Within HSE06 hybrid DFT, melt-quenched amorphous 76.5SiO<sub>2</sub>–13.6Sc<sub>2</sub>O<sub>3</sub>–6.8Al<sub>2</sub>O<sub>3</sub>–3.1Ta<sub>2</sub>O<sub>5</sub> (mol%) (remark: a learned potential made the glass) is found to have a computed gap with tail states of 5.660 eV.
Within HSE06 hybrid DFT, melt-quenched amorphous 63MgO–21.2Al<sub>2</sub>O<sub>3</sub>–15.8SiO<sub>2</sub> (mol%) (remark: a learned potential made the glass) is found to have a computed gap with tail states of 4.787 eV.
melt-quenched amorphous 50.3MgO–19.8Al<sub>2</sub>O<sub>3</sub>–29.9SiO<sub>2</sub> (mol%) was studied in HSE06 hybrid DFT (remark: a learned potential made the glass), where its computed gap with tail states equals 5.028 eV.
Within HSE06 hybrid DFT, amorphous Si59Y41 oxynitride with 8% N (remark: a learned potential made the glass) is found to have a computed gap with tail states of 5.162 eV.
amorphous Si55Y37Mg8 oxide was studied in HSE06 hybrid DFT (remark: a learned potential made the glass), where its computed gap with tail states equals 5.672 eV.
melt-quenched amorphous Al<sub>0.63</sub>Si<sub>0.37</sub>O<sub>1.225</sub>N<sub>0.306</sub> was studied in HSE06 hybrid DFT (remark: a learned potential made the glass), where its computed gap with tail states equals 4.552 eV.
amorphous Si81La19 oxynitride with 29% N was studied in r2SCAN meta-GGA (remark: a learned potential made the glass), where its computed gap with tail states equals 3.326 eV.
Within HSE06 hybrid DFT, melt-quenched amorphous Sr<sub>0.49</sub>Si<sub>0.35</sub>La<sub>0.1</sub>Y<sub>0.06</sub>O<sub>0.903</sub>N<sub>0.351</sub> (remark: a learned potential made the glass) is found to have a computed gap with tail states of 3.312 eV.
Within HSE06 hybrid DFT, amorphous Ta40Si35Y25 oxynitride with 29% N (remark: a learned potential made the glass) is found to have a computed gap with tail states of 3.665 eV.
Within HSE06 hybrid DFT, melt-quenched amorphous 39.1Al<sub>2</sub>O<sub>3</sub>–39.1SiO<sub>2</sub>–11.3Ta<sub>2</sub>O<sub>5</sub>–10.5TiO<sub>2</sub> (mol%) (remark: a learned potential made the glass) is found to have a computed gap with tail states of 4.866 eV.
melt-quenched amorphous 53SiO<sub>2</sub>–39SrO–8TiO<sub>2</sub> (mol%) was studied in HSE06 hybrid DFT (remark: a learned potential made the glass), where its computed gap with tail states equals 4.826 eV.
Within HSE06 hybrid DFT, melt-quenched amorphous Al<sub>0.45</sub>Si<sub>0.44</sub>Sc<sub>0.11</sub>O<sub>1.047</sub>N<sub>0.449</sub> (remark: a learned potential made the glass) is found to have a computed gap with tail states of 4.280 eV.
melt-quenched amorphous 86.4SiO<sub>2</sub>–10.2La<sub>2</sub>O<sub>3</sub>–3.4Y<sub>2</sub>O<sub>3</sub> (mol%) was studied in HSE06 hybrid DFT (remark: a learned potential made the glass), where its computed gap with tail states equals 5.759 eV.
melt-quenched amorphous 40.5Al<sub>2</sub>O<sub>3</sub>–47.3SiO<sub>2</sub>–12.2La<sub>2</sub>O<sub>3</sub> (mol%) was studied in r2SCAN meta-GGA (remark: a learned potential made the glass), where its computed gap with tail states equals 4.555 eV.
amorphous Si74Ta19Y7 oxynitride with 39% N was studied in HSE06 hybrid DFT (remark: a learned potential made the glass), where its computed gap with tail states equals 3.469 eV.
Within HSE06 hybrid DFT, melt-quenched amorphous Si<sub>0.72</sub>Ta<sub>0.28</sub>O<sub>1.893</sub>N<sub>0.165</sub> (remark: a learned potential made the glass) is found to have a computed gap with tail states of 4.382 eV.
amorphous La51Si34Al9Sc6 oxide was studied in HSE06 hybrid DFT (remark: a learned potential made the glass), where its computed gap with tail states equals 5.535 eV.
Within HSE06 hybrid DFT, melt-quenched amorphous Si<sub>0.63</sub>La<sub>0.27</sub>Sc<sub>0.1</sub>O<sub>1.32</sub>N<sub>0.33</sub> (remark: a learned potential made the glass) is found to have a computed gap with tail states of 4.610 eV.
melt-quenched amorphous 57.3SiO<sub>2</sub>–34.6MgO–8.1Al<sub>2</sub>O<sub>3</sub> (mol%) was studied in HSE06 hybrid DFT (remark: a learned potential made the glass), where its computed gap with tail states equals 5.499 eV.
amorphous Si67Al25La8 oxynitride with 11% N was studied in HSE06 hybrid DFT (remark: a learned potential made the glass), where its computed gap with tail states equals 5.009 eV.
melt-quenched amorphous 82.4SiO<sub>2</sub>–14.1Y<sub>2</sub>O<sub>3</sub>–3.5Ta<sub>2</sub>O<sub>5</sub> (mol%) was studied in HSE06 hybrid DFT (remark: a learned potential made the glass), where its computed gap with tail states equals 5.697 eV.
melt-quenched amorphous Si<sub>0.56</sub>Al<sub>0.44</sub>O<sub>1.502</sub>N<sub>0.186</sub> was studied in r2SCAN meta-GGA (remark: a learned potential made the glass), where its computed gap with tail states equals 3.818 eV.
Within r2SCAN meta-GGA, melt-quenched amorphous 72.6SiO<sub>2</sub>–21Y<sub>2</sub>O<sub>3</sub>–6.4Ta<sub>2</sub>O<sub>5</sub> (mol%) (remark: a learned potential made the glass) is found to have a computed gap with tail states of 4.581 eV.
melt-quenched amorphous Si<sub>0.73</sub>Al<sub>0.27</sub>O<sub>1.38</sub>N<sub>0.324</sub> was studied in HSE06 hybrid DFT (remark: a learned potential made the glass), where its computed gap with tail states equals 4.891 eV.